Calculated properties

MACE-MPA-0+D3(BJ) (machine-learned potential) run on rhombohedral HfZr3S6Se2 (R-3m) finished: modulus of rigidity (Hill average) = 28.55 GPa, polycrystalline Young's modulus (Hill) = 71.67 GPa, elastic modulus C11 = 83.37 GPa, elastic modulus C12 = 27.26 GPa, elastic modulus C13 = 29.43 GPa, elastic modulus C33 = 101.9 GPa
SevenNet-l3i5+D3(BJ) (machine-learned potential) run on orthorhombic GaAsO4 (gallium arsenate) (C2221) finished: modulus of rigidity (Hill average) = 18.63 GPa, polycrystalline Young's modulus (Hill) = 43.21 GPa, ν_H = 0.159, isotropic aggregate V_P = 3.407 km s⁻¹, v_t (polycrystal) = 2.168 km s⁻¹, Debye temperature Θ_D from the average sound velocity = 290.6 K
PET-MAD-S 1.6 (machine-learned potential) run on triclinic Rb2Hg3Pb2S8 (P-1) finished: modulus of rigidity (Hill average) = 6.83 GPa, polycrystalline Young's modulus (Hill) = 17.97 GPa, ν_H = 0.314, isotropic aggregate V_P = 2.175 km s⁻¹, v_t (polycrystal) = 1.132 km s⁻¹, Debye temperature Θ_D from the average sound velocity = 121.4 K
r2SCAN run on Mg2HgSe2Te (Cm) finished: modulus of rigidity (Hill average) = 15.26 GPa, polycrystalline Young's modulus (Hill) = 41.16 GPa, ν_H = 0.349, isotropic aggregate V_P = 3.619 km s⁻¹, v_t (polycrystal) = 1.744 km s⁻¹
PBEsol run on orthorhombic BaScAuTe3 (Cmcm) finished: modulus of rigidity (Hill average) = 19.97 GPa, polycrystalline Young's modulus (Hill) = 52.03 GPa, ν_H = 0.303, isotropic aggregate V_P = 3.119 km s⁻¹, v_t (polycrystal) = 1.659 km s⁻¹
MACE-MPA-0 (machine-learned potential) run on tetragonal Mn2FeGa (P4/mmm) finished: modulus of rigidity (Hill average) = 55.37 GPa, polycrystalline Young's modulus (Hill) = 145.9 GPa, elastic modulus C11 = 209.8 GPa, elastic modulus C12 = 67.36 GPa, elastic modulus C13 = 125.7 GPa, elastic modulus C33 = 142.2 GPa
SevenNet-0 (machine-learned potential) run on orthorhombic Y3BiO7 (Cmcm) finished: modulus of rigidity (Hill average) = 65.04 GPa, polycrystalline Young's modulus (Hill) = 169.3 GPa, ν_H = 0.302, isotropic aggregate V_P = 6.082 km s⁻¹, v_t (polycrystal) = 3.241 km s⁻¹, Debye temperature Θ_D from the average sound velocity = 443.9 K
MACE-MPA-0 (machine-learned potential) run on cubic MgCo2 (Fd-3m) finished: modulus of rigidity (Hill average) = 57.08 GPa, polycrystalline Young's modulus (Hill) = 149.1 GPa, elastic modulus C11 = 189.2 GPa, elastic modulus C12 = 97.61 GPa, elastic modulus C44 = 66.13 GPa, ν_H = 0.306
SevenNet-l3i5 (machine-learned potential) run on rhombohedral Mg4Co2NiZn (R-3m) finished: modulus of rigidity (Hill average) = 20.41 GPa, polycrystalline Young's modulus (Hill) = 56.09 GPa, elastic modulus C11 = 127.8 GPa, elastic modulus C12 = 58.70 GPa, elastic modulus C13 = 38.37 GPa, elastic modulus C33 = 141.1 GPa
Stillinger-Weber (force field) run on Hg3Zn2S5 (Cm) finished: modulus of rigidity (Hill average) = 23.55 GPa, polycrystalline Young's modulus (Hill) = 63.94 GPa, ν_H = 0.357, isotropic aggregate V_P = 4.046 km s⁻¹, v_t (polycrystal) = 1.906 km s⁻¹, Debye temperature Θ_D from the average sound velocity = 225.0 K
HSE06 run on tetragonal Mn5SeTe4 (I-4m2) (remark: not the ground state) finished: modulus of rigidity (Hill average) = 13.14 GPa, polycrystalline Young's modulus (Hill) = 35.76 GPa, elastic modulus C11 = 64.17 GPa, elastic modulus C12 = 27.61 GPa, elastic modulus C13 = 37.33 GPa, elastic modulus C33 = 52.17 GPa
MACE-MPA-0 (machine-learned potential) run on orthorhombic La2Co2O5 (Pbam) (remark: doubtful: it relaxed to a cell whose proportions differ from the given one's by over 8%) finished: modulus of rigidity (Hill average) = 28.16 GPa, polycrystalline Young's modulus (Hill) = 77.50 GPa, ν_H = 0.376, isotropic aggregate V_P = 4.624 km s⁻¹, v_t (polycrystal) = 2.059 km s⁻¹, Debye temperature Θ_D from the average sound velocity = 292.6 K
SevenNet-0 (machine-learned potential) run on orthorhombic Mn13Fe3 (Amm2) finished: modulus of rigidity (Hill average) = 69.03 GPa, polycrystalline Young's modulus (Hill) = 190.5 GPa, ν_H = 0.380, isotropic aggregate V_P = 6.450 km s⁻¹, v_t (polycrystal) = 2.842 km s⁻¹, Debye temperature Θ_D from the average sound velocity = 433.4 K
PBEsol run on orthorhombic B2Al3As4Sb (Imm2) finished: modulus of rigidity (Hill average) = 46.21 GPa, polycrystalline Young's modulus (Hill) = 116.9 GPa, ν_H = 0.265, Vickers hardness (empirical model) = 6.978 GPa, isotropic aggregate V_P = 5.769 km s⁻¹, v_t (polycrystal) = 3.262 km s⁻¹
PBEsol run on rhombohedral NiHgF6 (R-3) finished: modulus of rigidity (Hill average) = 14.16 GPa, polycrystalline Young's modulus (Hill) = 37.23 GPa, elastic modulus C11 = 49.85 GPa, elastic modulus C12 = 14.57 GPa, elastic modulus C13 = 29.83 GPa
MACE-MPA-0 (machine-learned potential) run on hexagonal Co2Ag2GaSb (P-6m2) finished: modulus of rigidity (Hill average) = 31.01 GPa, polycrystalline Young's modulus (Hill) = 85.08 GPa, elastic modulus C11 = 168.7 GPa, elastic modulus C12 = 84.30 GPa, elastic modulus C13 = 81.99 GPa, elastic modulus C33 = 160.2 GPa